Simulation summary

DFT-PBEsol gives Ti2V2CN (space group C2/m) a lattice constant a of 9.033 Å, a lattice constant b of 6.795 Å, a lattice constant c of 5.947 Å, a density of 5.399 g/cm³, a mean distance to the nearest neighbour of 2.007 Å and a β of the conventional cell of 131.1 °.

As measured, SiO2 (P43212) has a = 4.979, c = 6.95 Å (low-cristobalite) and a density of 2.3 g/cm³ (low cristobalite, 296 K). DFT-PBEsol gives alpha-cristobalite SiO2 (space group #96) a lattice constant a of 5.014 Å, a lattice constant c of 6.976 Å, a density of 2.275 g/cm³, a mean distance to the nearest neighbour of 1.630 Å and a shortest distance between two atoms of 1.630 Å.

DFT-PBE predicts that oxygen on the fluorine site (site 1 of 3) in Ag2Na3F5 (space group #71) (10% O substitution) has a lattice constant a of 3.425 Å, a lattice constant b of 4.674 Å, a lattice constant c of 17.53 Å, a mean distance from the doped site to its 6 nearest neighbours of 2.332 Å and a change in volume per atom of -1.770 %.

DFT-PBEsol gives Zn substituting for Ga in CuPt-ordered InGaSb2 (space group R3m) (under -1.5% of biaxial strain in the (0001) plane ({111} on the underlying cubic axes), 1 in 7) a lattice constant a of 4.400 Å, a lattice constant c of 22.15 Å, a mean distance from the doped site to its 4 nearest neighbours of 2.627 Å and a change in volume per atom of 0.026 %.

DFT-PBEsol predicts that F substituting for O (4-fold site) in BaPbZr2O6 (space group Pmm2) (16.7% F) has a lattice constant a of 4.180 Å, a lattice constant b of 8.333 Å, a lattice constant c of 4.258 Å, a mean distance from the doped site to its 2 nearest neighbours of 2.154 Å and a change in volume per atom of 1.194 %.

DFT (LDA) gives C substituting for N (next to 1 Ga and 3 In) in InGaN2 (space group P3m1) (under +0.75% of biaxial strain in the (0001) plane (on the ordered crystal's own axes), 1 in 18) a lattice constant a of 3.349 Å, a lattice constant c of 5.449 Å, a mean distance from the doped site to its 4 nearest neighbours of 2.058 Å and a change in volume per atom of 0.550 %.

DFT-r2SCAN gives AlGaAsP (space group #8) a lattice constant a of 6.821 Å, a lattice constant b of 11.81 Å, a lattice constant c of 6.819 Å, a density of 3.897 g/cm³, a mean distance to the nearest neighbour of 2.389 Å and a β of the conventional cell of 109.5 °.

DFT-r2SCAN gives zirconium on the hafnium site in Sn2Hf2S7Te (space group #8) (sublattice concentration 1/4) a lattice constant a of 12.88 Å, a lattice constant b of 7.502 Å, a lattice constant c of 7.384 Å, a mean distance from the doped site to its 5 nearest neighbours of 2.575 Å and a change in volume per atom of 0.340 %.

DFT-r2SCAN predicts that VNbO5 (space group #8) has a lattice constant a of 12.28 Å, a lattice constant b of 3.702 Å and a lattice constant c of 4.035 Å.

DFT-PBE predicts that Sn substituting for In in In2GaAs3 (space group I-4m2) (25% Sn) has a lattice constant a of 4.306 Å, a lattice constant c of 18.34 Å, a mean distance from the doped site to its 4 nearest neighbours of 2.705 Å and a change in volume per atom of 2.575 %.

DFT-PBEsol gives Hf substituting for Ta (6-fold site) in Ta2NbN3 (space group P-62c) (1 in 12) a lattice constant a of 5.192 Å, a lattice constant c of 5.805 Å, a mean distance from the doped site to its 6 nearest neighbours of 2.196 Å and a change in volume per atom of 0.530 %.

DFT-PBE predicts that ZnO (space group #71) (at a (110) biaxial strain of -1%) has a lattice constant a of 3.037 Å, a lattice constant b of 3.079 Å and a lattice constant c of 4.295 Å.